DFT results

We ran r2SCAN+rVV10 on the (100) surface of PdSnSe3 [C2/m] and found that its surface energy is 0.2 J/m².
When H_i in elpasolite Cs2NaYBr6 is calculated with r2SCAN+rVV10, against HSE06's band edges, the defect's deepest level, from the nearer band edge is 2.52 eV, the defect's donor level, below the conduction-band bottom is 2.52 eV, the defect's acceptor level, above the valence-band top is 2.94 eV and the formation energy of interstitial H⁺ at the valence-band top is -0.22 eV.
We ran r2SCAN meta-GGA on a CaZn3Ga(1 1 2) slab [I4mm, no. 107] and found that its adsorption energy of whole H2 in r2SCAN is -0.09 eV.
When CuGa5Se8 [C2, no. 5] is calculated with r2SCAN+rVV10, the shear modulus is 28 GPa and the Young's modulus is 71 GPa.